According to r2SCAN meta-GGA, Y2Co3In (space group P63/mmc) has an energy of formation of -0.2 eV/atom.
According to r2SCAN meta-GGA, LuRhIn$_{5}$ (space group P4/mmm) has a density of 9.05 g/cm³, an energy above competing phases of -15 meV/atom, a cohesive energy of 3.58 eV/atom and a states at Fermi level of 0.31 per eV per atom.